| compound | space group | case | functional | remark | result |
|---|---|---|---|---|---|
| SrZn | Pnma, #62 | (001) surface plane, 15.5 Å film | r²SCAN | - | mean distance to the nearest neighbour 2.897 Å; distance between the film's outermost nuclei 14.03 Å; shortest distance between two atoms 2.527 Å |
| IrAsTe | P21/c | (110) surface, 13.1 Å film | r²SCAN | - | mean distance to the nearest neighbour 2.481 Å; distance between the film's outermost nuclei 12.79 Å; shortest distance between two atoms 2.315 Å |
| PtSi | - | (101) film, about 8 Å thick, with Pd for the outermost Pt | PBEsol | - | mean distance to the nearest neighbour 2.371 Å; height between the outermost atoms 7.220 Å; distance from a replaced site to the nearest atom of the rest of the film 2.340 Å |
| Mn2Fe2Co | R3m, #160 | (11-20) surface plane, 7.3 Å film | PBEsol | doubtful | mean distance to the nearest neighbour 2.371 Å; distance between the film's outermost nuclei 6.249 Å; shortest distance between two atoms 2.342 Å |
| V4Cr | R-3m, #166 | (10-11) surface plane, 6.9 Å film | r²SCAN | - | mean distance to the nearest neighbour 2.382 Å; distance between the film's outermost nuclei 5.763 Å; shortest distance between two atoms 2.278 Å |
| CdHg3S2Te2 | R3m, #160 | (11-20) surface plane, 8.7 Å film | r²SCAN | - | mean distance to the nearest neighbour 2.597 Å; distance between the film's outermost nuclei 7.792 Å; shortest distance between two atoms 2.455 Å |
| LaNiGa3 | I-4m2, #119 | (100) surface plane, 4.2 Å film | r²SCAN | - | mean distance to the nearest neighbour 2.479 Å; distance between the film's outermost nuclei 2.656 Å; shortest distance between two atoms 2.379 Å |
| MgZn3O4 | P21/m, #11 | (010) surface plane, 6.0 Å film | r²SCAN | - | mean distance to the nearest neighbour 1.991 Å; distance between the film's outermost nuclei 4.580 Å; shortest distance between two atoms 1.971 Å |
| SrPdIn4 | P21/m | (100) surface, 4.4 Å film | r²SCAN | - | mean distance to the nearest neighbour 2.808 Å; distance between the film's outermost nuclei 3.027 Å; shortest distance between two atoms 2.693 Å |
| ZrW2MoN2 | P4mm, #99 | (110) surface plane, 4.3 Å film | r²SCAN | - | mean distance to the nearest neighbour 2.089 Å; distance between the film's outermost nuclei 2.509 Å; shortest distance between two atoms 2.034 Å |
| Ge4SeTe3 | P2/c, #13 | (010) surface plane, 16.5 Å film | r²SCAN | - | mean distance to the nearest neighbour 2.702 Å; distance between the film's outermost nuclei 15.49 Å; shortest distance between two atoms 2.570 Å |
| BaCaZn | C2/m, #12 | (010) surface plane, 8.9 Å film | r²SCAN | - | mean distance to the nearest neighbour 3.021 Å; distance between the film's outermost nuclei 7.256 Å; shortest distance between two atoms 2.459 Å |